Simulation summary

DFT-LDA run on cubic CrW (Pm-3m) (remark: doubtful: it includes the strain energy of another functional's geometry) finished: ΔE_mix vs. Im-3m Cr and Im-3m W = 32.84 meV per atom